Relaxed structures from a DFT study of these cases:
- H2 adsorbed on TiN(111), with a full layer of O in the places of the next N, and H on one O in three, carrying the product of O-H* + MoOCl4 → O-MoOCl3* + HCl
- the reaction MoOCl3* + H2 → MoHOCl2* + HCl on TiN(111), with a full layer of O in the places of the next N, and H on one O in three, carrying the product of O-H* + MoOCl4 → O-MoOCl3* + HCl
- the reaction MoOCl3* + H2 → MoHCl3(OH)* on TiN(111), with a full layer of O in the places of the next N, and H on one O in three, carrying the product of O-H* + MoOCl4 → O-MoOCl3* + HCl

They can include metastable forms and reference structures, such as a clean host or a free molecule. Learned potentials proposed many of the starting structures, and made any amorphous part.

A slab (Cl3H5MoN36O25Ti48, net moment 2 μB), relaxed in r2SCAN+rVV10 with the first 48 atoms held:
118
Lattice="10.3475 0 0 -5.1737 8.9612 0 0 0 30" pbc="T T F"
O 1.725 0 6
O 6.898 0 6
O -0.862 1.494 6
O 4.312 1.494 6
O 1.725 2.987 6
O 6.898 2.987 6
O -0.862 4.481 6
O 4.312 4.481 6
O -3.449 5.974 6
O 1.725 5.974 6
O -0.862 7.468 6
O 4.312 7.468 6
Ti 3.449 0 6.95
Ti 8.623 0 6.95
Ti 0.862 1.494 6.95
Ti 6.036 1.494 6.95
Ti -1.725 2.987 6.95
Ti 3.449 2.987 6.95
Ti 0.862 4.481 6.95
Ti 6.036 4.481 6.95
Ti -1.725 5.974 6.95
Ti 3.449 5.974 6.95
Ti -4.312 7.468 6.95
Ti 0.862 7.468 6.95
N 0 0 8.169
N 5.174 0 8.169
N 2.587 1.494 8.169
N 7.761 1.494 8.169
N 0 2.987 8.169
N 5.174 2.987 8.169
N -2.587 4.481 8.169
N 2.587 4.481 8.169
N 0 5.974 8.169
N 5.174 5.974 8.169
N -2.587 7.468 8.169
N 2.587 7.468 8.169
Ti 1.725 0 9.389
Ti 6.898 0 9.389
Ti -0.862 1.494 9.389
Ti 4.312 1.494 9.389
Ti 1.725 2.987 9.389
Ti 6.898 2.987 9.389
Ti -0.862 4.481 9.389
Ti 4.312 4.481 9.389
Ti -3.449 5.974 9.389
Ti 1.725 5.974 9.389
Ti -0.862 7.468 9.389
Ti 4.312 7.468 9.389
N 8.626 0.002 10.609
N 0.866 1.497 10.608
N 6.033 1.491 10.609
N -1.724 2.985 10.61
N 3.447 2.988 10.612
N 0.862 4.485 10.613
N 6.031 4.473 10.61
N -1.724 5.972 10.611
N 3.448 5.981 10.608
N -4.307 7.467 10.61
N 0.864 7.471 10.611
N -1.724 8.955 10.612
Ti 0.009 0.002 11.809
Ti 5.17 0.003 11.845
Ti 2.595 1.485 11.831
Ti 7.746 1.492 11.817
Ti 0.003 2.989 11.83
Ti 5.169 2.97 11.831
Ti 2.595 4.487 11.814
Ti 7.753 4.482 11.825
Ti -0.004 5.989 11.825
Ti 5.178 5.97 11.828
Ti -2.583 7.457 11.835
Ti 2.588 7.479 11.838
N 4.303 7.46 13.047
N 1.721 0.008 13.065
N -0.861 1.494 13.056
N 4.319 1.507 13.061
N 1.712 2.983 13.056
N 6.904 2.986 13.063
N -0.86 4.47 13.056
N 4.311 4.481 13.06
N -3.441 5.987 13.057
N 1.722 5.967 13.068
N -0.86 7.47 13.075
N 1.722 8.948 13.059
Ti 8.63 0.006 14.246
Ti 3.489 0.05 14.241
Ti 6.063 1.444 14.236
Ti 3.389 2.986 14.236
Ti 6.064 4.543 14.245
Ti -1.698 5.918 14.25
Ti 5.974 7.469 14.24
Ti 0.871 1.476 14.346
Ti 8.606 2.976 14.321
Ti 0.86 4.483 14.317
Ti 3.444 5.967 14.319
Ti 0.853 7.467 14.301
O 0 0.005 15.24
O 2.58 1.496 15.239
O -0.003 2.977 15.228
O 2.583 4.486 15.235
O 7.755 4.465 15.236
O -0.01 5.952 15.228
O 5.165 5.974 15.234
O 7.771 1.487 15.258
O 5.164 3.002 15.319
O -2.595 7.46 15.329
O 2.612 7.471 15.257
O 5.171 0.017 15.373
H 5.224 2.849 16.304
H -2.534 7.617 16.318
H 2.631 8.146 16.945
H 0.638 7.289 17
H 7.784 0.694 17.298
O 2.361 8.781 17.638
Mo 0.172 8.648 17.863
Cl 5.649 2.031 17.994
Cl -2.146 8.365 18.048
Cl 0.505 7.786 19.901
